compound & system & theory & remark & result \\
\hline
RuAl(110) + 4.0 N/nm² (adsorbed on the bare surface) & 1.00 nm² surface cell & r2SCAN+rVV10 & from a provisional projection; r2SCAN+rVV10's magnetism here may be an artefact & mean ICOHP of the intact Al–Ru back bonds before modification, for surface Al bonded to 1 N of the added atoms -1.89 eV; back-bond strength as mean ICOHP after modification, intact Al–Ru bonds of surface Al bonded to 1 added N -1.67 eV \\
initially bare Ru(10-10), after adsorbing 17.4 O per nm² & 0.92 nm² cell & r2SCAN+rVV10 & a rebuilt layer, which a real surface needn't reach; from a provisional projection; r2SCAN+rVV10's magnetism here may be an artefact & mean ICOHP before the modification step for the back bonds to ruthenium that remain intact, at a lifted surface ruthenium atom bonded to 4 of the added oxygen atoms -1.76 eV; average ICOHP of the intact back bonds to Ru after modification, for a lifted surface Ru atom bonded to 4 added O -1.45 eV \\